{"compound": "CoPSe", "space_group": "Pbca", "system": "(001) surface, 16.6 Å film", "method": "r²SCAN", "valence band maximum below the vacuum level [eV]": 5.06}
{"compound": "LaMoCuAl5", "space_group": "C2", "method": "GGA-PBEsol", "a-axis lattice constant [angstrom]": 8.480, "b-axis lattice constant [angstrom]": 9.830, "c lattice constant [angstrom]": 3.945, "calculated density [g/cm³]": 4.944, "average nearest-neighbor distance [angstrom]": 2.571, "mean Mo–neighbor distance (7 nearest neighbors) [angstrom]": 2.586}